a-InGaZnO (In:Ga:Zn = 2:1:1), metal atom (of those within 4 Å) whose 1s level changes most at interstitial H (charge +1)
functional: LAK on r²SCAN geometries
remark: such values missed their lab check, which had only other elements; a learned potential made the glass; some sites include a lasting rearrangement of the glass
absolute value of C_Q(¹¹⁵In), averaged over 19 In-occupied sites: 243 MHz
smallest absolute ¹¹⁵In quadrupole coupling constant C_Q among 19 sites where the atom is In: 117 MHz
¹¹⁵In C_Q magnitude (max. of 19 In sites): 361 MHz
1σ variation over 19 In sites in the unsigned ¹¹⁵In NMR quadrupolar coupling C_Q: 75 MHz
unsigned ¹¹⁵In QCC (C_Q), avg. of the 11 sites with In–O CN of 5: 245 MHz

a-SiO2 with 4.1 F atoms/nm², etch step (*O)SiF3 + FNO(g) → *ONO + SiF4(g) (FNO breaking the last Si-O back bond; once the site has reacted with 2 HF), Si center with bond distances of 1.56, 1.57 and 1.57 Å to F and 1.60 Å to O before reaction, 1.60 Å bond cleaved, 1.45 nm² simulation cell
functional: transition-state theory on RPBE//r²SCAN+rVV10
remark: r2SCAN+rVV10 missed its lab check on barriers; a lower path may exist; one patch of a glass that a learned potential made; one site of one small amorphous model; the surface is metastable, as it has a lower form
log base 10 of the number of barrier crossings per second per open site from the gas at 25 °C and 1 Torr: -17.0
log base 10 of the number of barrier crossings per second per open site from the gas at 250 °C and 1 Torr: -9.6
log base 10 of the number of barrier crossings per second per open site from the gas at 600 °C and 1 Torr: -5.4
log10(k/s⁻¹) for barrier crossing from the adsorbed state at 25 °C: -10.2
log10(k/s⁻¹) for barrier crossing from the adsorbed state at 250 °C: -1.4
log10(k/s⁻¹) for barrier crossing from the adsorbed state at 600 °C: 3.3

CHCCHCCHO adsorbed on Rh(100)
functional: RPBE//rev-vdW-DF2
remark: the same calculation in rev-vdW-DF2 missed its lab check
reaction energy to form it from the gases CH4, H2O and H2: 6.96 eV

InN, Pd at an interstitial site (Pd_i), chemical potentials referenced to the elemental phases
functional: rev-vdW-DF2 with HSE06 band edges
remark: an unsure finite-size correction; a lower state may be missing; not checked against measurements
formation energy for E_F in the middle of the band gap: 2.92 eV
favoured charge state with the Fermi energy at the middle of the band gap: 2 e

the reaction RhCl3* → RhCl2* + Cl* on Al/Rh-terminated RhAl(110) precovered with 4.9 C2H5 per nm², 1.01 nm² cell
functional: rev-vdW-DF2
remark: this method missed its lab check on clean surfaces' barriers; the layer rearranges into a higher form than its reference, and a lower one may exist; further bonds break past the saddle
reaction barrier measured from the adsorbed reactant: 0.43 eV
energy of the activated complex relative to the reactant in the gas phase: -2.93 eV
transition-state energy relative to that on the clean surface, both referenced to the gas phase: 1.63 eV

orthorhombic (Pca2_1) ZrO2(001) ferroelectric capacitor with Mo(110) electrodes at zero bias, 8 cation planes thick, bcc Mo strained to fit the film, abrupt single-domain model, polarization counted from cubic fluorite, with 1/2 F added for each outermost cation at its top interface, at the top electrode
functional: LDA on r²SCAN+rVV10 geometries
remark: the same calculation in r2SCAN+rVV10 missed its lab check; includes any change in the interface's bonding
ferroelectric modulation of the electron barrier height (polarisation away from minus towards the electrode): -0.10 eV

hexagonal MoP in P-6m2, No. 187, suspended 1.91 nm diameter [2-1-10]-oriented nanowire, 64-atom Mo32P32 repeat unit, axial transport at 300 K
functional: RPBE on rescaled r²SCAN geometries
remark: not checked against measurements
ballistic Landauer conductance: 15.2 G₀
area-specific ballistic conductance G_bal/A: 0.409 ×10¹⁵ S/m²
ballistic conductance per area normalized to the bulk value: 0.677
conductivity normalised by its bulk value at the same constant τ: 0.313
majority-spin ballistic conductance fraction G_maj/(G_maj + G_min): 51 %

zinc-blende SiGe in F-43m, Sn on Ge's site next to a vacancy of Si, an ordered alloy, in its lowest form at each charge
functional: DD-r²SCAN
remark: not checked against measurements
E(-/2-) - E_VBM: 0.65 eV
pressure dependence of the (-1/-2) level above E_V, d(E_T − E_V)/dP: -4 meV/GPa
pressure coefficient of E_C − ε(-1/-2): -12 meV/GPa